Task: estimate the PET-OMat-S (machine-learned potential) result for Nb2CoCuSn2 [P3m1, #156] (under uniaxial strain of +4.5% in the [1-100] direction).
Answer: strain energy per atom 15.73 meV per atom and uniaxial normal stress (compression negative) 1.834 GPa

Task: estimate the GFN1-xTB (tight binding) result for CuPt-ordered Ga2PAs (under uniaxial strain of +1.5% in the [11-20] direction).
Answer: strain energy per atom 1.339 meV per atom and uniaxial normal stress (compression negative) 1.261 GPa

Task: estimate the DFT-PBE result for CdHgZn2S4 [P3m1, #156] ((0001)-plane biaxial strain: -1.2%).
Answer: strain energy per atom 2.279 meV per atom and mean biaxial stress (tension positive) -1.264 GPa

Q: What does MACE-MPA-0 (machine-learned potential) give for LiFe2ZnAs2 [P4mm, #99] (under uniaxial strain of +1% in the [001] direction)?
A: The strain energy per atom is 0.512 meV per atom and the uniaxial normal stress (compression negative) is 1.114 GPa.

Q: What does PET-OMat-S (machine-learned potential) give for W2MoSi6 [C222] (-1.2% biaxial strain in the (010) plane)?
A: The strain energy per atom is 5.782 meV per atom and the mean biaxial stress (tension positive) is -5.718 GPa.

Task: estimate the rigid-ion Morse (force field) result for Ba2SrTi3O9 [Cmmm] (-3.6% uniaxial strain along [010], other dimensions held).
Answer: strain energy per atom 17.19 meV per atom and uniaxial normal stress (compression negative) -12.70 GPa

Q: What does PBE+D3(BJ) give for Al4P2BiSb [Pmm2, #25] (under uniaxial strain of -1.2% in the [010] direction)?
A: The strain energy per atom is 1.094 meV per atom and the uniaxial normal stress (compression negative) is -1.179 GPa.

Q: What does MACE-MPA-0+D3(BJ) (machine-learned potential) give for CdSb [Pbca, #61] ((001)-plane biaxial strain: +1.5%)?
A: The strain energy per atom is 3.036 meV per atom and the mean biaxial stress (tension positive) is 1.106 GPa.